Simulation summary

With r2SCAN+rVV10, we obtain for the etch step *NiI + *I → NiI2(g) (the Ni is an adatom, and takes I from the terrace) on Ni(111) with 1.2 I per nm² on its terrace (0.83 nm² cell) a transition-state Bader charge of the reacting I atom of -0.29 e.